According to LDA, WMoAgAl5 (space group P4/mmm) (remark: doubtful: the average over energy may be far from the value at the Fermi level itself, and can even change the other way) has an electronic density of states near the Fermi level (within about 0.4 eV) of 0.249 states/eV per atom.
According to HSE06@PBE, the ordered Ge<sub>0.5</sub>Si<sub>0.5</sub>O<sub>2</sub> (001) surface (space group P2<sub>1</sub>) (21.1 Å film) has an E<sub>vac</sub> − E<sub>VBM</sub> of 9.47 eV.
According to SevenNet-0 (machine-learned potential), ordered Mg<sub>0.2</sub>Zn<sub>0.8</sub>S (space group R3m) has a V/N of 20.8 A^3/atom.
According to PBE, the ordered Sc<sub>0.5</sub>Al<sub>0.5</sub>N (11-20) surface (space group P3m1) (5.0 Å film) has an E<sub>surf</sub> of 1.54 J/m².
According to LDA, a two-dimensional structure of Sc<sub>2</sub>Sb<sub>2</sub>S<sub>3</sub>Te<sub>3</sub> (space group Cm) (2 layers) has an E<sub>vac</sub> − E<sub>VBM</sub> of 5.23 eV.
At the EAM (force field) level, ordered W<sub>0.25</sub>Mo<sub>0.75</sub> (space group P4/mmm) shows a V/N of 15.8 A^3/atom.
According to r2SCAN, the (001) surface of CdSb (space group Pbca) (13.1 Å film) has an E<sub>vac</sub> − E<sub>VBM</sub> of 4.63 eV.
At the PBE level, the D022 niobium trialuminide (100) surface (space group I4/mmm) (3.8 Å film) shows an electronic density of states near the Fermi level (within about 0.2 eV) of 0.959 states/eV per atom.
According to r2SCAN, B replacing Be in β-beryllium monoxide (1 in 16) has a substitution energy E<sub>sub</sub> of 6.85 eV.
According to PBE+D3, a neutral O vacancy (next to 1 Al, 1 As and 1 Li) in AlLiAs<sub>2</sub>O<sub>7</sub> (space group C2) (33-atom cell, from the pure elements) (remark: doubtful: it includes the strain energy of another functional's geometry) has an E<sub>form</sub> of 2.07 eV.
According to r2SCAN, Cu<sub>3</sub>Li<sub>2</sub>NaCl<sub>6</sub> (space group P31m) has a calculated E<sub>gap</sub> of 1.62 eV.
According to PBE, the NiPd (100) surface (space group Pmmn) (6.7 Å film) has a net magnetization of 0.54 Bohr magnetons per atom.
According to WC, the baddeleyite-type TaNO (010) surface (10.1 Å film) (remark: doubtful: it includes the strain energy of another functional's geometry) has an E<sub>surf</sub> of 3.22 J/m².
According to PBE, Ba<sub>2</sub>H<sub>3</sub>NO<sub>6</sub> (space group P-62m) has a static dielectric constant ε<sub>0</sub> of 9.9.
At the PBE+D3(BJ) level, BiSbSe<sub>2</sub>Te (space group Cm) shows a lattice constant a of 7.223 Å, a length of lattice vector b of 4.168 Å, a cell length c of 9.914 Å, a crystallographic density D<sub>x</sub> of 7.068 g cm⁻³, a mean nearest-neighbour (NN) spacing of 2.906 Å and an average bond length from Se to its 3 closest atoms of 2.848 Å.
At the PBEsol level, a (11-20) film of HfSiC2 (about 10 Å thick (on the ordered crystal's own axes), with Ti for the outermost Hf) shows an E<sub>vac</sub> − E<sub>CBM</sub> of 3.56 eV.
According to PBEsol, Al3GaAs2Sb2 (space group Pm) has a formation energy referenced to the R3m phases of Ga<sub>2</sub>AsSb and Al<sub>2</sub>AsSb of 2.886 meV atom⁻¹.
At the PBE level, MgCdZn2Te4 (space group Cm) shows an E<sub>form</sub> of -0.55 eV/atom.
At the rev-vdW-DF2 level, a two-dimensional structure of orthorhombic silicon monophosphide (space group Cmc2<sub>1</sub>) (1 layer) shows a hole effective mass (harmonic mean over directions) of 0.443 m0.
At the PBEsol level, Sn replacing Si in Heusler MnCo<sub>2</sub>Si (space group Fm-3m) (1 in 8) shows a lattice constant a of 5.606 Å, an average bond length at the dopant site (8 nearest neighbors) of 2.520 Å and a relative change in volume per atom of 2.485 %.
At the PBE level, a slab cut parallel to the (001) plane of lanthanum monotelluride (about 10 Å thick, with Ce for the outermost La) shows a net magnetization of 0.42 Bohr magnetons per atom.
At the PBE level, a slab cut parallel to the (100) plane of platinum digermanide (about 12 Å thick) shows a lattice constant a of 2.991 Å, a length of lattice vector b of 6.267 Å, a mean nearest-neighbour (NN) spacing of 2.483 Å and a thickness excluding van der Waals radii of 10.74 Å.
At the rev-vdW-DF2 level, a two-dimensional structure of NbSTe (space group R3m) (4 layers) shows an electronic density of states near the Fermi level (within about 0.2 eV) of 1.086 states/eV per atom.
At the PBEsol level, Cd<sub>4</sub>MgSe<sub>3</sub>Te<sub>2</sub> (space group R3m) shows a lattice constant a of 4.408 Å, a cell length c of 53.91 Å, a crystallographic density D<sub>x</sub> of 5.305 g cm⁻³, a mean nearest-neighbour (NN) spacing of 2.666 Å and a closest atom–atom distance of 2.630 Å.
According to r2SCAN, Nb substituting for Mo in WMoO6 (space group P4/nmm) (1 in 4) has a lattice constant a of 5.323 Å, a cell length c of 8.041 Å, an average bond length at the dopant site (5 nearest neighbors) of 1.923 Å and a relative change in volume per atom of 1.100 %.
According to PBEsol, Ga substituting for Ge (site 2 of 2) in Ge5HfN8 (space group I-4) (1 in 10) has a lattice constant a of 6.964 Å, a cell length c of 6.942 Å, an average bond length at the dopant site (4 nearest neighbors) of 1.957 Å and a relative change in volume per atom of 0.724 %.
At the rSCAN level, a sheet of BP (space group P63/mmc) (3 layers) shows an E<sub>vac</sub> − E<sub>VBM</sub> of 5.39 eV.
At the LDA level, the beta-trisilicon tetranitride (0001) surface (7.3 Å film) shows a calculated minimum direct energy gap of 1.816 eV. When bulk Si3N4 (c (cubic), Fd-3m) is measured, the band gap is 4.8 eV.
At the PBEsol level, PbSnBa<sub>2</sub>O<sub>6</sub> (space group I4/m) shows a V/N of 14.8 A^3/atom.
According to PBE, Sn<sub>3</sub>Mg<sub>2</sub>Ge<sub>3</sub>O<sub>8</sub> (space group Pm) (remark: doubtful: it includes the strain energy of another functional's geometry) has an E<sub>form</sub> of -1.45 eV/atom.
At the PBE level, the NiCaGeH (100) surface (space group P4/nmm) (7.9 Å film) shows an electronic density of states near the Fermi level (within about 0.2 eV) of 0.199 states/eV per atom.
According to AM05, a neutral S vacancy (site 3 of 6) in a sheet of Bi<sub>3</sub>SbS<sub>6</sub> (30-atom cell) has an E<sub>vac</sub> − E<sub>CBM</sub> of 4.15 eV.